Calculated properties

hexagonal cobalt monoxide by r2SCAN+U → B_0 144 GPa [observed: CoO (rock salt, Fm-3m): bulk modulus = 185.6 GPa (single crystal, 300 K, adiabatic, Hill average, resonance)]
Ni₅Zn₄Al (space group #123) by r²SCAN → L* 79, redness (a*) 0.00, color parameter b* 16, C*_ab 16
LaIrSn₂ (space group #71) by r²SCAN → elastic modulus c11 162 GPa, elastic modulus c12 51.7 GPa, elastic modulus c13 75.2 GPa, elastic modulus c22 208 GPa, elastic modulus c23 62.4 GPa, elastic modulus c33 157 GPa
Ca₃Mg₁₂Rh₄ (space group #194) by r²SCAN → 4d-projected electron count per Rh site in the occupied bands 9.0, mean energy of the filled rhodium 4d states measured from the Fermi level -2.04 eV